| Formula | Space group | Case | Functional | Energy relative to the unstrained cell [meV/atom] | Mean in-plane stress, positive in tension [GPa] |
|---|---|---|---|---|---|
| GaBAs2 | P3m1 | +2.4% (0001) biaxial strain | SCAN | 13.71 | 4.787 |